Computed values

1. AlB7N8 (space group Cm, monoclinic): PBE+D3(BJ) formation energy -1.1 eV/atom
2. CSi3 (space group Pm, monoclinic): LDA (remark: doubtful: it includes the strain energy of another functional's geometry) formation energy 0.3 eV/atom